Simulation summary

[DFT-r2SCAN] Ni on the Ru site at the coincidence interface between RuAl(110) and Ti-terminated TiN(111), substituting for Ru 3.3 Å from the interface plane, one solute atom per 1.64 nm², matched at 13:21 surface cells, rotated by 11.3°, TiN strained by 1.7% and -1.2% (remark: not checked against measurements; an idealized interface, with no sites tried inside the TiN): impurity segregation energy with respect to a substitutional lattice site in bulk RuAl (negative if bound) = 0.02 eV
[DFT-r2SCAN] Ti substituting for Al at the Σ5 (210)[001] symmetric tilt grain boundary in CsCl-type RuAl, substituting on the most open Al site, one solute atom per 1.19 nm² (remark: not checked against measurements): impurity segregation energy with respect to a substitutional lattice site in bulk RuAl (negative if bound) = 0.00 eV